formula & symmetry & theory & remark & excess of the least direct gap over the band gap by DD-r2SCANH [eV] \\
\hline
α-quartz germania & P3$_1$21 & DD-r2SCANH with spin-orbit coupling & - & 0.05 \\
LiWO$_2$(AsO$_4$) & Pna2$_1$ & DD-r2SCANH with spin-orbit coupling & - & 0.04 \\
PdGeS$_3$ & C2/m & DD-r2SCANH with spin-orbit coupling & - & 0.33 \\
ordered Ge$_{0.5}$Si$_{0.5}$O$_2$ & I$\bar{4}$ & DD-r2SCANH with spin-orbit coupling & - & 0.11 \\
MgSiSbP & I2$_1$2$_1$2$_1$ & DD-r2SCANH with spin-orbit coupling & - & 0.00 \\
LaGeSe3 & P21/c & DD-r2SCANH with spin-orbit coupling & - & 0.24 \\
Sr$_3$Sb$_2$O$_8$ & R$\bar{3}$m & DD-r2SCANH with spin-orbit coupling & - & 0.00 \\
TlBiO$_2$ & C2/c & DD-r2SCANH with spin-orbit coupling & - & 0.88 \\
SmGeO & R$\bar{3}$m & DD-r2SCANH & 4f levels left out & 0.56 \\
ZrSiO$_4$ (zirconium orthosilicate) & I4$_1$/amd & DD-r2SCANH with spin-orbit coupling & - & 0.29 \\
α′-gallium sesquisulfide & Cc & DD-r2SCANH with spin-orbit coupling & - & 0.00 \\
TiSnO4 & P-421m & DD-r2SCANH with spin-orbit coupling & - & 0.00 \\
KLuZnTe$_3$ & Cmcm & DD-r2SCANH with spin-orbit coupling & - & 0.00 \\
Ba3Sn2O7 & I4/mmm & DD-r2SCANH with spin-orbit coupling & - & 0.27 \\
stannite Cu$_2$HgGeS$_4$ & I$\bar{4}$2m & DD-r2SCANH with spin-orbit coupling & - & 0.00 \\
rhombohedral Sr6BiAl(BO3)6 & R-3 & DD-r2SCANH with spin-orbit coupling & - & 0.07 \\
rhombohedral lanthanum gallate & - & DD-r2SCANH with spin-orbit coupling & - & 0.12 \\
ordered In$_{0.75}$Al$_{0.25}$As & P$\bar{4}$3m & DD-r2SCANH with spin-orbit coupling & - & 0.00 \\
MgZnTi$_2$O$_6$ & R3 & DD-r2SCANH with spin-orbit coupling & - & 0.06 \\
InGa3Se4 & P3m1 & DD-r2SCANH with spin-orbit coupling & - & 0.00 \\
Hf(CN$_2$)$_2$ (hafnium carbodiimide) & Pbcn & DD-r2SCANH with spin-orbit coupling & - & 0.00 \\
RbMg(CO$_3$)F & P$\bar{6}$2m & DD-r2SCANH with spin-orbit coupling & - & 0.02 \\
Bi$_6$MoO$_{12}$ & R$\bar{3}$ & DD-r2SCANH with spin-orbit coupling & - & 0.34 \\
Ag2P3 & C2/m & DD-r2SCANH with spin-orbit coupling & - & 0.54 \\